DFT results

Formula & Space group & Method & Density of electronic states g(E) within roughly 0.2 eV on either side of the Fermi level [states/eV per atom] \\
\hline
PrMo2Si2C & No. 123 & WC & 0.524 \\